Computed values

According to transition-state theory on optB88-vdW//r²SCAN+rVV10, tris(dimethylamino)silane adsorbed on a full inhibitor layer of aniline (bound by aniline → C6H6N* + ½ H2; 1.9 per nm²) on bare Ru(0001) (1.57 nm² cell) (remark: not checked against measurements; with estimated vibrations) has an Arrhenius activation energy of molecular desorption at 250 °C of 0.94 eV, a log10 of the rate constant for non-dissociative desorption in s⁻¹ at 150 °C of 7.1, a log10 of the rate constant for non-dissociative desorption in s⁻¹ at 250 °C of 9.3 and a log10 of the rate constant for non-dissociative desorption in s⁻¹ at 350 °C of 10.7. According to transition-state theory on optB88-vdW//r²SCAN+rVV10, pyrrole adsorbed on bare W(110) (1.13 nm² cell) (remark: not checked against measurements) has an Arrhenius activation energy of molecular desorption at 250 °C of 2.17 eV, a log10 of the rate constant for non-dissociative desorption in s⁻¹ at 150 °C of -7.2, a log10 of the rate constant for non-dissociative desorption in s⁻¹ at 250 °C of -2.2, a log10 of the rate constant for non-dissociative desorption in s⁻¹ at 350 °C of 1.1 and a log10 of the rate constant for non-dissociative desorption in s⁻¹ at 450 °C of 3.5. According to transition-state theory on HSE06-D3(BJ)//r²SCAN+rVV10, MoCl5 adsorbed on a full inhibitor layer of 1,3-dimethylimidazol-2-ylidene (bound by IMe + H* → C5H9N2*; 0.7 per nm²) on amorphous SiO2 with 4.1 OH per nm² (1.45 nm² cell) (remark: not checked against measurements; one patch of a glass that a learned potential made; the slab has a lower form; with estimated vibrations) has an Arrhenius activation energy of molecular desorption at 400 °C of 2.28 eV, a log10 of the rate constant for non-dissociative desorption in s⁻¹ at 250 °C of -4.3, a log10 of the rate constant for non-dissociative desorption in s⁻¹ at 400 °C of 0.7 and a log10 of the rate constant for non-dissociative desorption in s⁻¹ at 550 °C of 3.7. According to transition-state theory on optB88-vdW//r²SCAN+rVV10, MoO2Cl2 adsorbed on a full inhibitor layer of benzenethiol (bound by PhSH + NH2* → C6H5S* + NH3; 3.4 per nm²), less one molecule per cell, on a-Si3N4 with 4.3 NH2/nm² and 4.3 NH/nm² (1.16 nm² surface unit cell) (remark: not checked against measurements; one patch of a glass that a learned potential made; the slab has a lower form; with estimated vibrations) has an Arrhenius activation energy of molecular desorption at 400 °C of 1.11 eV, a log10 of the rate constant for non-dissociative desorption in s⁻¹ at 250 °C of 6.6, a log10 of the rate constant for non-dissociative desorption in s⁻¹ at 400 °C of 9.0 and a log10 of the rate constant for non-dissociative desorption in s⁻¹ at 550 °C of 10.5. At the transition-state theory on optB88-vdW//r²SCAN+rVV10 level, (2,4-dimethylpentadienyl)(ethylcyclopentadienyl)ruthenium adsorbed on amorphous Al2O3 with 7.2 OH per 100 Å² of surface (1.11 nm² surface unit cell) (remark: not checked against measurements; one patch of a glass that a learned potential made; the slab has a lower form) shows an Arrhenius activation energy of molecular desorption at 250 °C of 1.31 eV, a log10 of the rate constant for non-dissociative desorption in s⁻¹ at 150 °C of 2.6, a log10 of the rate constant for non-dissociative desorption in s⁻¹ at 250 °C of 5.6, a log10 of the rate constant for non-dissociative desorption in s⁻¹ at 350 °C of 7.6 and a log10 of the rate constant for non-dissociative desorption in s⁻¹ at 450 °C of 9.1. According to transition-state theory on ωB97M-V//r²SCAN+rVV10, (cyclopentadienyl)trimethoxohafnium adsorbed on a full inhibitor layer of bis(dimethylamino)dimethylsilane (bound by SiMe2(NMe2)2 + H* → SiC4H12N* + C2H7N; 1.7 per nm²), less one molecule per cell, on amorphous HfO2 with 6.7 OH per 100 Å² of surface (1.19 nm² surface unit cell) (remark: not checked against measurements; one patch of a glass that a learned potential made; with estimated vibrations) has an Arrhenius activation energy of molecular desorption at 250 °C of 2.18 eV, a log10 of the rate constant for non-dissociative desorption in s⁻¹ at 150 °C of -1.8, a log10 of the rate constant for non-dissociative desorption in s⁻¹ at 250 °C of 3.2 and a log10 of the rate constant for non-dissociative desorption in s⁻¹ at 350 °C of 6.5.